Calculated properties

Within HISS+SOC, PbGe3Si8 in P3m1, trigonal is found to have a calculated bandgap energy of 0.00 eV. Within GGA-PBEsol, Ga2AlBP4 in R3m, rhombohedral (under biaxial strain of -1.5% in the (11-20) plane) (remark: doubtful) is found to have an average high-frequency dielectric constant of 10.15 and a static refractive index n(0) averaged over directions of 3.185. K2NiCl4 in P4/mmm, tetragonal was studied in r²SCAN (remark: without LO-TO splitting), where its highest-frequency Γ mode without LO–TO splitting equals 358 cm-1. Within r2SCAN+D3(BJ), Ca3MgO4 in Cmmm, orthorhombic (+0.8% uniaxial deformation along [001]) is found to have a lowest optical phonon frequency at Γ (imaginary shown as negative) of 134.7 cm-1, an average high-frequency dielectric constant of 3.480 and a static refractive index n(0) averaged over directions of 1.865. Within HSE, YInCO in P63mc, hexagonal is found to have an enthalpy of formation of -1.22 eV atom⁻¹. Within HSE, Hf3Pt2SSe9 in P3m1, trigonal (+1% uniaxial deformation along [1-100]) is found to have a calculated minimum direct band gap of 1.605 eV. Mg4ZnSe5 in R3m (at 1.5 GPa) was studied in mBEEF, where its average volume per atom equals 24.9 Å³/atom. Within LAK, FrCdI3 in Pm-3m is found to have an enthalpy of formation of -1.28 eV atom⁻¹.